First-principles data

Formula & Symmetry & Case & Theory & Result \\
\hline
ScHfW6N2 & P4mm & - & r2SCAN & enthalpy of formation -0.70 eV atom⁻¹ \\
La$_3$TiSb$_5$ & P6$_3$/mcm & - & r²SCAN+rVV10 & net magnetization 0.00 μ_B/atom \\
TiFe4Co5 & P4/m & - & r2SCAN & net magnetization 2.02 μ_B/atom \\
low-temperature phase MnBi & P63/mmc & transition: Curie & PBE linear response & Weiss temperature from linear-response exchange parameters 778 K; magnon bandwidth from linear-response theory 158 meV \\
BaMg4GeAs2 & P4/mmm & - & Slack's formula on r²SCAN+rVV10's elastic constants & κ$_L$ (Slack, 300 K) 2.9 W m-1 K-1 \\
Na$_3$NiCoMnO$_6$ & Cm & - & r²SCAN+U & maximum on-site magnetic moment 2.63 Bohr magnetons; μ_0M_s 0.00 T; energy by which FM order is favored over the best competing order -21 meV per magnetic atom \\
UMnB$_4$ & Cmmm & - & r2SCAN & net magnetization 0.00 μ_B/atom \\
Tl2InReO6 & Fm-3m & - & HSE06 & calculated minimum direct band gap 2.44 eV \\
Ca$_2$PdAu & Fm$\bar{3}$m & - & PBE & cell volume per atom 23.2 Å^3/atom \\
K$_2$PtAs$_2$ & Cmcm & - & PBE & enthalpy of formation -0.52 eV atom⁻¹ \\
Li$_2$AgF$_6$ & C2/m & - & HSE06 & cell volume per atom 10.9 Å^3/atom \\
RbMg$_4$Sb$_3$ & P4/mmm & - & r2SCAN & theoretical density 3.63 g/cm³; energy above the convex hull of competing phases -4 meV/atom; cohesive energy E$_c$ 2.53 eV atom⁻¹ \\
Cd2V2O7 & C2/m & - & r²SCAN+U & K$_0$ 96 GPa \\
MnF3 & C2/c & element: Mn & r²SCAN+U+V & mean r2SCAN linear-response U 6.20 eV; r2SCAN linear-response inter-site V averaged over the ligands 1.42 eV \\
Ba1 N2 Ti1 & P4/nmm & - & HSE06 & cell volume per atom 15.8 Å^3/atom \\
LiYTe2 & R-3m & - & HSE06 & calculated minimum direct band gap 2.88 eV \\